* V2CdCl6 (space group C2/m), sheet, 1 layer: rVV10 (remark: not the ground state) magnetic moment per atom 0.67 μB/atom
* Ni2AuZn, slab model of the (100) surface, thickness: approx. 8 Å, indexing: ordered cell, substitution: Cu for outermost Au: DFT-HSE06 (remark: doubtful: the run may have ended in a false, metastable or unconverged electronic or spin state) magnetic moment per atom 0.25 μB/atom
* Ag2CrO2 (space group P-3m1): DFT-PBEsol magnetic moment per atom 0.54 μB/atom
* Fe2Co2Al (space group R-3m), (0001) surface, 8.3 Å film: TASK magnetic moment per atom 1.70 μB/atom